First-principles data

Mg6CdZnSe8 (space group Cmmm) | r²SCAN | average electron effective mass 0.27 m_0